Calculated properties

LAK run on caesium silver bismuth bromide [Fm-3m], Sb(Bi) center, sublattice concentration 1/4 (remark: doubtful: it includes the strain energy of another functional's geometry) finished: energy of substitution = 0.59 eV
r2SCAN meta-GGA run on LaY4Se5 [R-3m], neutral N interstitial, 30-atom cell finished: largest host-atom relaxation distance = 0.454 Å
r2SCAN+SOC run on CaAgGe2 [P21/m], (010) face, thickness t = 6.4 Å finished: workfunction = 3.61 eV
HSE06 hybrid DFT run on BiSbSeTe2 [R3m], sheet, 1 layer finished: computed band gap = 1.20 eV
PET-OMat-S (machine-learned potential) run on ScSbSe [P4/nmm], (110) face, thickness t = 5.4 Å finished: surface energy γ = 0.38 J m-2
DFT (PBEsol) run on ε-FeSi [P213], Li substituting for Si, 1 in 16 (remark: doubtful: the moment doesn't fit the electron count, so bands are partly filled on this k-mesh) finished: computed E_LUMO − E_HOMO = 0.000 eV
MACE-MPA-0 (machine-learned potential) run on ZrNbRuC [P-6m2] finished: formation enthalpy = -0.43 eV/atom
HISS run on InAl2PSb2 [P3m1], (11-20) face, thickness t = 10.7 Å finished: computed direct band gap = 1.624 eV
HSE06 hybrid DFT run on SrCaSi [F-43m], neutral V(Sr) center, supercell of 24 atoms finished: total spin magnetic moment of the cell = 2 Bohr magnetons, maximum spin magnetic moment on a single atom = 0.225 Bohr magnetons
MACE-MPA-0 (machine-learned potential) run on LaRu2Sb2 [I4/mmm] (remark: without LO-TO splitting) finished: highest phonon wavenumber at q = 0 (without LO–TO splitting) = 216 1/cm
MACE-MPA-0 (machine-learned potential) run on Rh2Si [Pnma] finished: formation enthalpy = -0.74 eV/atom
DFT (PBEsol) run on TaCo [Cmcm], (110) face, thickness t = 4.2 Å finished: surface energy γ = 2.74 J m-2
HSE06 hybrid DFT run on NiCo2Ge2 [P-6m2], (11-20) face, thickness t = 5.8 Å (remark: not the ground state; doubtful) finished: workfunction = 4.64 eV
vdW-DF-C09 run on Zr4CoAg [P4/mmm], (110) face, thickness t = 9.0 Å finished: DOS near E_F (about ±0.2 eV) = 1.058 states/eV per atom, maximum spin magnetic moment on a single atom = 0.004 Bohr magnetons
HSEsol run on Ti2NbWCo2 [I4/mmm] finished: computed band gap = 0.00 eV
HSE06 hybrid DFT run on La2Pd2SiAs [P-6m2], (11-20) face, thickness t = 4.3 Å finished: computed band gap = 0.00 eV
SOGGA run on HfTiTe3 [P21/m] finished: DOS near E_F (about ±0.4 eV) = 0.663 states/eV per atom
r2SCAN meta-GGA run on YGaF6 [Fm-3m], (001) face, thickness t = 8.1 Å finished: E_vac − E_VBM = 9.40 eV
r2SCAN+SOC run on anti-CdI2-type ditantalum carbide, Ir(Ta) center, 8.33% Ir-doped finished: DOS near E_F (about ±0.4 eV) = 0.313 states/eV per atom
HISS run on Ti3Nb2C4 [C2/m], (001) face, thickness t = 19.6 Å finished: workfunction = 3.38 eV
r2SCAN meta-GGA run on HfTa2Al2, (100) film, about 11 Å thick (on the ordered crystal's own axes), with In for the outermost Al finished: DOS near E_F (about ±0.2 eV) = 0.870 states/eV per atom
DFT (PBEsol) run on ordered In0.75Al0.25Sb [R3m] (remark: doubtful: it includes the strain energy of another functional's geometry) finished: formation enthalpy = -0.08 eV/atom
PET-OMat-S (machine-learned potential) run on Ti6Ir7Al16 [Fm-3m], Pd(Ir) center (site 1 of 2), sublattice concentration 1/7 finished: energy of substitution = 0.33 eV
HSE06 hybrid DFT run on titanite-type CaGe2O5 [C2/c], Pt(Ca) center, sublattice concentration 1/4 finished: unit cell dimension a = 6.435 Å, cell length b = 8.768 Å, unit-cell edge length c = 6.997 Å, average distance from the impurity site to the 7 nearest atoms = 2.421 Å, relative change in volume per atom = -1.484 %